First-principles data

* trigonal InGa2Al3As6 (space group P3m1, No. 156), -0.8% uniaxial strain along [11-20]: r2SCAN harmonic average of the effective mass of holes over crystal directions 0.270 m_e, E(ε) − E(0) 0.549 meV atom⁻¹, uniaxial stress (tension positive) -0.911 GPa
* rhombohedral Na4HgP2 (space group R-3m, No. 166), -0.75% uniaxial strain along [0001]: LDA harmonic average of the effective mass of holes over crystal directions 0.651 m_e